Simulation summary

At the transition-state theory on rev-vdW-DF2//r2SCAN+rVV10 level, the reaction [C2H5O]* + MoOCl4 → Cl* + [C2H5O]MoOCl3 at a full inhibitor layer of ethanol (bound by EtOH → C2H5O* + ½ H2; 6.7 per nm²), less one molecule per cell, on clean TiN(100) surface (at a gas pressure of 10 Pa, in a 1.78 nm² simulation cell) (remark: not checked against measurements; no saddle was found; the products lie above the transition state; with estimated vibrations) shows a decadic logarithm of the reaction probability per incident molecule at 400 °C of 0.0.

At the r2SCAN with spin–orbit coupling + Boltzmann transport with a constant mean free path level, In4Sr [I4/mmm] (r²SCAN geometry) (remark: the same calculation in r2SCAN missed its lab check; so anisotropic that a polycrystal's value can lie far from the mean) shows a weak-field ordinary Hall coefficient at 295 K with the magnetic field along the a axis of 7.74 ×10⁻¹⁰ m³/C, a RH (ordinary, B → 0, B ∥ c, T = 295 K, negative if electron-like) of 16.9 ×10⁻¹⁰ m³/C and a directional mean of the ordinary Hall coefficient for ωcτ ≪ 1 at 295 K (RH < 0 for electrons) of 10.8 ×10⁻¹⁰ m³/C.

According to HSE06-D3(BJ)//r2SCAN+rVV10, the etch step (*N)2(*NH)Si(NH2) + HF(g) + HF(g) → (*N)(*NH)SiF(NH2) + *NH + HF(g) (HF breaking the Si-N back bond (to *N), with a second HF as the proton's relay) on a-Si3N4 surface at coverages of 4.3 nm⁻² for NH2 and 4.3 nm⁻² for NH (initial coordination shell of the reacting Si: 4 N at 1.71, 1.71, 1.81 and 1.85 Å, scissile bond 1.81 Å, supercell area 1.16 nm²) (remark: not checked against measurements; a better way to the gas may need less; its edge-sharing tetrahedra may be unusually reactive; one patch of a glass that a learned potential made; one site of one small amorphous model; the surface is metastable, as it has a lower form) has a desorption energy of the gas-phase product of 0.54 eV.

According to RPBE on rescaled r2SCAN geometries, a free-standing 1.91 nm thick (110) film of IrAl [Pm-3m] (9 atomic layers, 300 K, current along [001]) (remark: not checked against measurements) has a G_ball/W of 11.9 G₀/nm, a Sharvin conductance per unit cross section GSh/A of 0.478 ×10¹⁵ S/m², a specific ballistic conductance (G/A) divided by its bulk value of 1.39 and a conductivity normalised by its bulk value at the same constant τ of 1.16.

At the r2SCAN+rVV10 level, one Co atom on free-standing pristine hexagonal bilayer SiO2 (at its deepest site) shows an absolute out-of-plane displacement from the sheet mid-plane of 0.00 angstrom, a QTAIM charge of Co of 0.15 e, a Hirshfeld spin moment of Co of 2.54 μ_B, a total spin magnetic moment of 3 μ_B, a minimum Co–O separation of 2.52 angstrom and a minimum Co–Si separation of 3.06 angstrom.

At the r2SCAN-D4//rev-vdW-DF2 level, the sublimation 1/2 Ti2(C6H15NSi)2(NMe2)4(s) → TiC10H27N3Si(g) (C6H15NSi has SMILES CC[Si]([N-2])(CC)CC) (molecular crystal in the P21/c structure, primitive cell of 2 formula units) (remark: the same calculation in rev-vdW-DF2 missed its lab check on differences between like compounds) shows a magnitude of the static lattice energy (vibrations neglected) of 295.4 kJ/mol and a molar enthalpy of sublimation at T = 298 K of 292.0 kJ/mol.

At the B2GP-PLYP-D3(BJ)//ωB97X-D3(BJ) level, the gas-phase DEA reaction IrCl2 + e⁻ → IrCl + Cl⁻ (remark: not checked against measurements) shows a thermochemical threshold at 0 K of 0.40 eV.

At the PBEsol on rescaled r2SCAN geometries level, the Al-N pair (Al on Ir's site and interstitial N) in Ir [Fm-3m] (108-site supercell) (remark: not checked against measurements; the interaction reaches far, so further shells and periodic images may matter; only an order of magnitude, with no vibrational entropy) shows a log10 of the equilibrium association constant K = [XY]/([X][Y]) in dilute solution at 100 °C (pair and free-solute concentrations per host atom) of 7.4 and a log10 of the equilibrium association constant K = [XY]/([X][Y]) in dilute solution at 400 °C (pair and free-solute concentrations per host atom) of 4.4.

According to ωB97M-V with measured sublimation enthalpies and rev-vdW-DF2's formation energy of the solid, the reaction Ti(N(CH3)2)2Cl2(g) + 2 SiH3CH3(g) → TiSi2(s) + 2 CH3NCH2(g) + 2 H2(g) + 2 CH4(g) + 2 HCl(g) (remark: this method missed its lab check) has a ΔH_rxn(298 K) of 2.66 eV.

At the rev-vdW-DF2//r2SCAN+rVV10 level, RuO4 adsorbed on the α-quartz SiO2 (0001) surface (9.7 geminal silanols nm⁻²) (molecular adsorption, coverage 0.70 nm⁻²) (remark: the same calculation in r2SCAN+rVV10 missed its lab check) shows an adsorption energy (negative if bound) of -0.27 eV.

At the harmonic transition-state theory on optB88-vdW//rev-vdW-DF2 level, the reaction CH2C* → CHC* + H* on Si-terminated IrSi(011) (axes b < a < c) (remark: the same calculation in rev-vdW-DF2 missed its lab check on barriers) shows a log10 of the rate constant of the forward reaction in s⁻¹ at 200 °C of 1.5, a log10 of the rate constant of the forward reaction in s⁻¹ at 300 °C of 3.5, a log10 of the rate constant of the forward reaction in s⁻¹ at 400 °C of 5.0 and a log₁₀(k_−1/s⁻¹), reverse step, per site with θ = 1 for each reacting adsorbate, T = 300 °C of 7.2.

At the G₀W₀@r2SCAN + r2SCAN relaxation energies level, B on N's site in ScAl7N8 [Cm] (an ordered alloy, on the 2a site with 4 Al neighbours at a mean 1.94 Å) (remark: the host's gap may be too narrow; not converged with the cell's size; not checked against measurements) shows an ε(-/2-) − Ev of 3.74 eV.